Computed values

## diamond-cubic Ge (Fd-3m), Mo on Ge's site, at the measured lattice, charge 0, spin 1, about Td symmetry, nucleus: Mo with 4 Ge at 2.48 to 2.49 Å, part of the defect and with the most spin
DFT-HSE06 results
remark: transition-metal guests' couplings missed their lab check; the orbital term is left out, and may be large
isotropic hyperfine coupling constant a_iso of ⁹⁵Mo: 38.3 MHz
molybdenum-95 axial hyperfine coupling b (A∥ = a + 2b): 0.00 MHz